Calculated properties

- clean Ru(0001), reaction Hf(MeCp)2Me(OMe) → Hf(MeCp)2(OMe)* + Me* (Hf(MeCp)2Me(OMe) = methoxo(methyl)bis(methylcyclopentadienyl)hafnium) at a full inhibitor layer of butanethiol (bound by BuSH → C4H9S* + ½ H2; 5.7 per nm²), less one molecule per cell,, A = 1.57 nm² per cell: rev-vdW-DF2//r²SCAN+rVV10 (remark: not checked against measurements; a product has no bond to the surface, and might desorb) final-state energy with products adsorbed, relative to reactants at infinite separation 0.58 eV
- *MoOI3 → *MoI3 + *O over Mo(110): r²SCAN+rVV10//rev-vdW-DF2 (remark: this method puts whole depositions too far uphill; a bond is so stretched that an adsorbate may be little more than its pieces) energy change of the surface reaction, each species adsorbed on its own -0.45 eV